Computed values

Cd5Te4Se (space group P3m1, trigonal); r2SCAN+rVV10; vibrational free energy F_vib at T = 50 K: 17 meV atom⁻¹; vibrational free energy F_vib at T = 100 K: 8 meV atom⁻¹; vibrational free energy F_vib at T = 200 K: -24 meV atom⁻¹; vibrational free energy F_vib at T = 298 K: -67 meV atom⁻¹; vibrational free energy F_vib at T = 600 K: -245 meV atom⁻¹; vibrational free energy F_vib at T = 1000 K: -541 meV atom⁻¹
MnGeO4 (space group Cmmm, orthorhombic), for T = 600 K; r2SCAN+U; phononic part of the thermal conductivity: 20 W/(m K); lattice thermal conductivity without isotope scattering: 20 W/(m K); lattice thermal conductivity at a crystallite size of 100 nm: 14 W/(m K); thermal diffusivity α (lattice only): 5.1 mm²/s; ρc_v: 3.99 MJ/(m³ K); heat-capacity-weighted mean anharmonic linewidth relative to frequency (%): 1.9